Computed values

At the r2SCAN+rVV10 level, P-6m2 WC(10-11) on Pnma MoO3(100) (remark: this method failed a lab check: work of separation) shows a work of separation of 2.67 J/m2.
At the r2SCAN+rVV10 level, R-3m MoB2(10-14) on Pnma BaSi2O5(100) (remark: this method failed a lab check: work of separation) shows a work of separation of 0.66 J/m2.
According to r2SCAN+rVV10, Fm-3m InTe(111) on Fd-3m YNi2(111) has a work of separation of 2.62 J/m2, a shortest nearest-neighbour distance across the interface of 2.47 Å and a contact potential of 1.75 eV.
At the r2SCAN+rVV10 level, a film of Au (111) on SnO2 (100) (remark: this method failed a lab check: a work of adhesion's change between two substrates) shows a work of separation of 0.76 J/m2, a work of adhesion (lesser of the work of separation and twice the metal surface energy) of 0.76 J/m2 and a contact angle of 112 degrees.